| crystal | symmetry | system | method | electron affinity [eV] |
|---|---|---|---|---|
| Ba₆ZrS₈(210) surface | #225 | outermost layer S, subsurface Ba₄S₂, from the bulk band edges | HSE06 hybrid DFT | 1.71 |